ScAl [Pm-3m, cubic], beryllium diffusion via vacancies, on Al's site, paired with a vacancy of Al by optB86b-vdW on r2SCAN geometries (remark: not checked against measurements) => impurity–vacancy binding energy (positive if attractive) -0.04 eV
amorphous indium gallium zinc oxide with an atomic ratio of In:Ga:Zn = 1:1:4, O atom (bonded to 4 Zn; 3.41 Å from the defect) at an O vacancy with one H 2.1 Å away (charge -1; as H on metal; the missing O was bonded to 1 Ga and 2 Zn; the metals nearest to the vacant site are Ga at 1.5 Å, Zn at 1.6 Å, Zn at 1.9 Å, Ga at 3.3 Å and Zn at 3.4 Å) by DFT (r2SCAN) (remark: such values missed their lab check; a learned potential made the glass; it may ionize in a larger cell; metals trap two of the electrons, and in HSE06 such forms are almost never as stable as charge +1) => NQCC C_Q for ¹⁷O 1.50 MHz, quadrupolar asymmetry 0.79